Simulation summary

DFT (r2SCAN) run on Bi6IrO12 (space group R-3), (10-11) surface, ending in half a plane of BiO over half a plane of O, half a plane of O, half a plane of BiO and BiO finished: ESS − EV (filled surface states) = 0.19 eV, lowest empty surface level below the bottom of the conduction band = 0.20 eV, direction-averaged surface stress (tensile positive) = 1.2 N/m
r²SCAN+U run on NiInGaF6 (space group P312, No. 149), (11-22)-oriented surface, F termination above NiInGaF4 finished: ESS − EV (filled surface states) = 0.12 eV, lowest empty surface level below the bottom of the conduction band = 0.53 eV, direction-averaged surface stress (tensile positive) = 0.1 N/m
r²SCAN+rVV10 run on Sr2YGaTe5 (space group Cmc2_1, No. 36), (0 1 0)-oriented surface, a half-occupied layer of Te termination above Te finished: ESS − EV (filled surface states) = 0.73 eV, direction-averaged surface stress (tensile positive) = -0.2 N/m
DFT (r2SCAN) run on RbSbF6 (space group R-3), (01-12) surface, ending in F over F finished: ESS − EV (filled surface states) = 0.30 eV, direction-averaged surface stress (tensile positive) = 0.2 N/m
DFT (r2SCAN) run on Sr2YGaS5 (space group Cmc21), (010) surface, ending in S over S finished: ESS − EV (filled surface states) = 0.93 eV, direction-averaged surface stress (tensile positive) = -0.3 N/m
r²SCAN+rVV10 run on BaYAuTeSe2 (space group Cmcm), (001) surface, ending in half a plane of BaAuTe over Se finished: ESS − EV (filled surface states) = 0.56 eV, direction-averaged surface stress (tensile positive) = 0.0 N/m
r²SCAN+U run on KNiGa2(PO4)3·2H2O (space group C2/c, No. 15), (2 0 -1)-oriented surface, O termination above O, O and O finished: ESS − EV (filled surface states) = 0.50 eV, lowest empty surface level below the bottom of the conduction band = 0.75 eV, direction-averaged surface stress (tensile positive) = 2.1 N/m
DFT (r2SCAN) run on alumotantite (AlTaO4), (0 1 0)-oriented surface, 2 O termination above Al finished: ESS − EV (filled surface states) = 0.26 eV, direction-averaged surface stress (tensile positive) = 2.6 N/m